{"formula": "amorphous Ga2O3 (a-Ga2O3)", "case": "O atom (bonded to 3 Ga; 3.32 Å from the defect) at an O vacancy (charge +2; the missing O was bonded to 3 Ga; nearest metals Ga at 1.9 Å, Ga at 2.1 Å, Ga at 2.4 Å, Ga at 3.5 Å and Ga at 3.5 Å)", "xc": "HSE06 on r²SCAN geometries", "remark": "such values missed their lab check; a learned potential made the glass", "¹⁷O quadrupolar coupling constant C_Q [MHz]": 5.47}
{"formula": "low-density amorphous InGaZnO4 (5.53 g/cm³)", "case": "O atom (bonded to 3 In and 1 Ga; to 3 In without the defect; 3.04 Å from the defect) at an O vacancy with one H 4.3 Å away (charge +1; as H on metal; the missing O was bonded to 3 Ga and 1 Zn; the metals nearest to the vacant site are Ga at 2.1 Å, Zn at 2.2 Å, Ga at 2.4 Å, Ga at 2.5 Å and Ga at 3.1 Å)", "xc": "LAK on r²SCAN geometries", "remark": "such values missed their lab check; a learned potential made the glass; the structure isn't a minimum in HSE06", "¹⁷O quadrupolar coupling constant C_Q [MHz]": 2.19}
{"formula": "amorphous In-Ga-Zn oxide (In:Ga:Zn = 2:3:1)", "case": "O atom (bonded to 3 In; 3.69 Å from the defect) at an O vacancy (charge +2; the missing O was bonded to 2 In and 1 Ga; nearest metals In at 1.7 Å, Ga at 2.1 Å, In at 2.5 Å, Ga at 2.8 Å and Zn at 3.0 Å)", "xc": "HSE06 on r²SCAN geometries", "remark": "such values missed their lab check; a learned potential made the glass; includes a lasting rearrangement of the glass", "¹⁷O quadrupolar coupling constant C_Q [MHz]": 5.80}
{"formula": "amorphous In-Ga-Zn-O (In:Ga:Zn = 1:2:1)", "case": "O atom (bonded to 1 In, 2 Ga and 1 Zn; 3.35 Å from the defect) at an O vacancy holding two H (charge +2; as one H on metal and a hydroxyl; the missing O was bonded to 2 In, 1 Ga and 1 Zn; nearest metals Zn at 2.0 Å, In at 2.2 Å, In at 2.3 Å, Ga at 2.5 Å and In at 3.4 Å)", "xc": "LAK on r²SCAN geometries", "remark": "such values missed their lab check; a learned potential made the glass", "¹⁷O quadrupolar coupling constant C_Q [MHz]": -1.97}